Calculated properties

| formula | symmetry | case | theory | remark | result |
|---|---|---|---|---|---|
| Ag4GeP10 | R3m | at 300 K | r2SCAN meta-GGA | metallic, and in good metals electrons carry most of the heat; the lattice part leaves out scattering by electrons, so may be too high | κL 2.0 W/(m·K); lattice thermal conductivity κ_pure of isotopically pure material 2.0 W/(m·K); lattice thermal conductivity at a grain size of 100 nm 1.2 W/(m·K); thermal diffusivity due to phonons 1.1 mm²/s; volumetric specific heat at constant volume 1.83 MJ/(m³ K); heat-capacity-weighted anharmonic linewidth (% of frequency) 2.8 |
| vuagnatite (CaAlSiO₄(OH)) | - | 600 K | r2SCAN meta-GGA | - | lattice thermal conductivity (κl) along [100] 4.3 W/(m·K); κL along b 3.6 W/(m·K); c-axis phonon thermal conductivity kph 5.0 W/(m·K) |